First-principles data

rhombohedral intermetallic Zr25Pd27Sn26 in R3, rhombohedral / r2SCAN / formation energy -0.81 eV atom⁻¹
G-phase Al16Co7Ti6 / r2SCAN / formation energy -0.49 eV atom⁻¹
trigonal Mg11LiKO10F4 in P-3m1, trigonal / r2SCAN / formation energy -3.07 eV atom⁻¹
rhombohedral Ba7S3F8 in R-3m, rhombohedral / r2SCAN+rVV10 / formation energy -3.62 eV atom⁻¹
trigonal Sr2LaIn5As6 (strontium lanthanum indium arsenide) in P3m1, trigonal / r2SCAN+rVV10 / formation energy -0.86 eV atom⁻¹
Nb9Ga4C8 in R-3m / r2SCAN / formation energy -0.52 eV atom⁻¹
triclinic Y23CuAl8O48 (yttrium copper aluminum oxide) in P1, triclinic / r2SCAN / formation energy -3.63 eV atom⁻¹
orthorhombic Be13Se15 (beryllium selenide) in Pmmn, orthorhombic / r2SCAN+rVV10 / formation energy -0.84 eV atom⁻¹
Mg7AlSbTe7 in Pmm2 / r2SCAN+rVV10 / formation energy -0.90 eV atom⁻¹
orthorhombic ordered Ga0.25Al0.75P in Pmn21, orthorhombic / r2SCAN+rVV10 / formation energy -0.66 eV atom⁻¹
Sc3Ti2NiSb3 in P63/mcm, no spin / r2SCAN+rVV10 / formation energy -0.76 eV atom⁻¹
triclinic Ga16Cd15PbO16N16 in P1, triclinic / HSE06 / formation energy -0.78 eV atom⁻¹
tetragonal intermetallic V2Fe3Co4Pd9 in P4/mmm, tetragonal / r2SCAN / formation energy -0.12 eV atom⁻¹
orthorhombic intermetallic YPd3Ag2Hg in Cmmm, orthorhombic / r2SCAN / formation energy -0.47 eV atom⁻¹
monoclinic intermetallic LaTh2Ru3 in P2/c, monoclinic / r2SCAN / formation energy -0.39 eV atom⁻¹
trigonal Hf2Au4N (hafnium gold nitride) in P-3m1, trigonal, without spin polarization / r2SCAN / formation energy -0.67 eV atom⁻¹
TaO2F in P3121 / HSE06 / formation energy -3.16 eV atom⁻¹
triclinic Ba8Pd8O23 (barium palladium oxide) in P-1, triclinic / r2SCAN+U / formation energy -1.74 eV atom⁻¹
trigonal VTa13B4C12 in P-3m1, trigonal / r2SCAN / formation energy -0.69 eV atom⁻¹
Sc2Ti2N3 in R-3m / r2SCAN / formation energy -1.82 eV atom⁻¹
triclinic GdLa17O24ICl5 in P1, triclinic / r2SCAN / formation energy -3.54 eV atom⁻¹
hexagonal intermetallic ThAl4 in P6/mmm, hexagonal / r2SCAN / formation energy -0.10 eV atom⁻¹
monoclinic FeSb8B7F64 in Pm, monoclinic / r2SCAN+rVV10 / formation energy -2.57 eV atom⁻¹
Ni2Th13O24 in P4/mmm / r2SCAN / formation energy -3.86 eV atom⁻¹